| compound | symmetry | method | field gradient Vzz (Pb) [×10²¹ V/m²] | field gradient's asymmetry (Pb) |
|---|---|---|---|---|
| CsTlPbS2 | C2/m, No. 12 | r2SCAN+rVV10 | -25.5 | 0.33 |